DFT results

BEEF-vdW predicts that Al3 As5 B2 [No. 44] has an average volume per atom of 19.6 Å^3/atom. PET-OMat-S (machine-learned potential) gives the titanium vanadium molybdenum oxide TiVMo$_2$O$_6$ [No. 146] (+2.4% (0001) biaxial strain) (remark: without LO-TO splitting) an ω$_{max}$(Γ) of 596 cm⁻¹.